Q: What does GGA-PBE give for the (110) surface of Na3Bi (Fm-3m) (13.4 Å film) (remark: doubtful: it includes the strain energy of another functional's geometry)?
A: The surface formation energy is 0.39 J m⁻².

Task: estimate the TPSS result for nitrogen on the carbon site (N_C) (next to 1 Mo and 3 Si) in MoSiC2 (#186) (doped with 25% nitrogen).
Answer: DOS within ~0.4 eV of E_F 0.496 states/eV per atom

Task: estimate the rev-vdW-DF2 result for a 2D sheet of tin lead oxide (SnPb3O4) (#107) (1L) (remark: doubtful).
Answer: ionization potential 5.15 eV

Task: estimate the RPBE result for the (100) surface plane of indium gallium telluride (InGaTe5) (#82) (11.9 Å slab).
Answer: EA 4.23 eV

Q: What does LAK give for the Al5P2As2Sb (010) surface (#44) (6.0 Å slab)?
A: The ionization potential is 5.02 eV.

Task: estimate the PBE0 result for Ba4SeS7 (#1) (remark: doubtful: it includes the strain energy of another functional's geometry).
Answer: ΔE_mix vs. C2/c BaSe2 and C2/c BaS2 6.070 meV/atom

When LiCoO2 (R-3m) is measured, the work function is 4.36 eV (p-type).
Q: What does GGA-PBE give for the (11-20) surface of LiCoO2 (P63mc) (4.3 Å film)?
A: The WF is 4.59 eV.

Q: What does optB86b-vdW give for the (010) surface of ZrTiN2 (Pmmn) (8.9 Å film) (remark: doubtful: it includes the strain energy of another functional's geometry)?
A: The surface formation energy is 1.70 J m⁻².

Task: estimate the r²SCAN result for the (100) surface plane of gallium aluminum phosphide (GaAl4P5) (#44) (3.9 Å slab).
Answer: surface formation energy 0.81 J m⁻²

Q: What does GGA-PBE give for the Ni2GeSi (010) surface (#11) (6.8 Å slab)?
A: The DOS within ~0.2 eV of E_F is 0.451 states/eV per atom.

Task: estimate the GGA-PBE result for the intermetallic Ni3Ga2Sn2 (001) surface (#12) (4.9 Å slab).
Answer: average nearest-neighbor distance 2.473 Å, distance between the top and bottom atomic planes of the slab 3.471 Å and shortest interatomic distance 2.411 Å

Q: What does MACE-MPA-0 (machine-learned potential) give for a neutral Cl-on-Li antisite in Li2FeCl4 (Cmmm) (28-atom cell, from the pure elements)?
A: The defect formation energy is 3.71 eV.